First-principles data

crystal	case	theory	remark	result
amorphous Si3N4 with 4.3 NH2 and 4.3 NH per nm²	reaction [C5H8O2]H* + RuO4 → [C5H8O2]ORuO2(OH)* at a full inhibitor layer of pivalic acid (bound by tBuCOOH + NH2* → C5H9O2* + NH3; 3.4 per nm²), less one molecule per cell,, 1.16 nm² cell, gas at 10 Pa	transition-state theory on HSE06-D3(BJ)//r2SCAN+rVV10	not checked against measurements; an unconfirmed saddle; its edge-sharing tetrahedra may be unusually reactive; one patch of a glass that a learned potential made; the slab has a lower form; with estimated vibrations	Arrhenius parameter E_a for the rate constant from the adsorbed state at 250 °C 1.05 eV; log10(k/s⁻¹) from the adsorbed state at 250 °C 1.7; log10 of the backward rate constant (s⁻¹) at 250 °C -11.7; log10 of the reaction probability at 250 °C -8.3
a-SiO2 slab with 4.1 surface OH per nm²	reaction OH* + benzotriazole → C6H4N3* + H2O, cell footprint 1.45 nm², gas pressure set to 10 Pa	transition-state theory on r2SCAN+rVV10	this method missed its lab check on sticking probabilities; one patch of a glass that a learned potential made; the slab has a lower form	Arrhenius parameter E_a for the rate constant from the adsorbed state at 250 °C 1.27 eV; log10 of the pre-exponential factor for the reaction from the adsorbed state in s⁻¹ at 250 °C 12.7; log10(k/s⁻¹) from the adsorbed state at 250 °C 0.4; log10 of the backward rate constant (s⁻¹) at 250 °C 9.1; log10 of the reaction probability at 250 °C -5.4